r²SCAN gives a Zn atom (bonded to 4 O; 3.40 Å from the defect) at an O vacancy holding one H (charge -1; as H on metal; the missing O was bonded to 3 In and 1 Ga; nearest metals In at 2.2 Å, In at 2.6 Å, Ga at 2.7 Å, In at 2.8 Å and In at 3.3 Å) in amorphous mixed oxide of indium, gallium and zinc in the atomic proportions 5:1:6 (remark: not checked against measurements; a learned potential made the glass; it may ionize in a larger cell; metals trap two of the electrons, and in HSE06 such forms are almost never as stable as charge +1; without the cell's charged background, about 0.2 eV higher per unit of positive charge; with the core hole its sign may differ) an initial-state zinc 1s core-electron binding energy minus its mean value in the film without defects of -0.20 eV and an initial-state Zn 1s core-level binding energy shift relative to the same atom in the defect-free structure of -0.33 eV.

optB86b-vdW gives a PtSSe (Se-Pt-S from the bottom) on GaS bilayer in AbbA CaB stacking (sites lettered from the bottom, anions in capitals, strained to a common lattice) (remark: not checked against measurements; sensitive to the choice of valence shells) an E − E(AbbA BcA) of -6.60 meV per unit cell and a perpendicular distance between facing atomic planes of neighbouring layers of 3.097 Å.

r2SCAN on HSE06 geometries gives Mn on Ti's site in tetragonal SrTiO3 (I4/mcm) (charge 0, spin 3/2, about C1 symmetry, nucleus: Ti with 6 O at 1.87 to 2.04 Å, 3.87 Å from the atom with the most spin, mean of 3 alike) (remark: hardly checked against measurements for such a metal; some of the distortion may be the host's own; its structure isn't quite that of the measured centre; in a test radical the isotropic part was over 25% off the all-electron value) an isotropic part of the ⁴⁷Ti hyperfine tensor of 0.93 MHz and a ⁴⁷Ti anisotropic hyperfine coupling b (A∥ = a + 2b) of 0.02 MHz.

TASK gives F on N's site with added H near the interface of Al2O3 on GaN(0001) (6.2 Å into the GaN from interface 1, the Ga face, (0001), of GaN against Al2O3) (remark: one site in one model; a metastable level in HSE06; its depth differs with its charge; the same calculation in HSE06 missed its lab check) a (+3/+2) charge transition level above the VBM of GaN of 2.33 eV.